At the optB88-vdW level, a freestanding sheet of WSeTe (parallel bilayer, Te-on-Se stacking) shows a bilayer binding energy of 0.268 J m⁻².

According to PBE, trigonal MnNiSeTe [P3m1] has a cell length a of 3.894 angstrom, a cell length c of 5.739 angstrom, a theoretical density of 7.055 g cm⁻³, a mean distance to the closest neighbouring atom of 2.624 angstrom and a mean bond length at the Se site for 6-fold coordination of 2.628 angstrom.